Simulation summary

r²SCAN+rVV10 predicts that the (001) FeMnB3 surface in Cmcm (5.9 Å thin film) has a density of states within about 0.2 eV of the Fermi level of 0.311 states/eV per atom, a spin polarisation near the Fermi level of -33.09 % and a largest spin moment on one atom of 2.949 μB. PBEsol gives the (110) rutile-type ruthenium dioxide surface (15.8 Å thin film) a surface energy of 1.33 J/m². HSE12 gives BaGa3Al4 in P4/mmm (remark: doubtful) a density of states within about 0.4 eV of the Fermi level of 0.200 states/eV per atom. rSCAN gives N-site C (C_N) in RaHN in I4mm (1-in-8 replacement) a net spin moment of the cell of 1 μB and a largest spin moment on one atom of 0.391 μB. PBEsol gives a neutral Mg vacancy (V_Mg) (next to 12 Mg) in SnGaMg14 in P-6m2 (32-atom simulation cell) a density of states within about 0.4 eV of the Fermi level of 0.432 states/eV per atom. r2SCAN predicts that the (101) ZnBa2 surface in I4/mcm (13.7 Å thin film) has a mean distance to the nearest neighbour of 3.443 Å, a distance between the film's outermost nuclei of 11.98 Å and a shortest distance between two atoms of 3.374 Å. HISS predicts that TaFeRa2O6 in Fm-3m (remark: not the ground state) has a theoretical widest gap near the Fermi level of 3.719 eV, a theoretical gap between filled and empty levels of 3.719 eV and a largest spin moment on one atom of 4.309 μB. PBEsol predicts that a (100)-oriented film of Al2Au2Zr (~8 Å thick, outermost Al replaced by Sn) has a density of states within about 0.2 eV of the Fermi level of 0.559 states/eV per atom.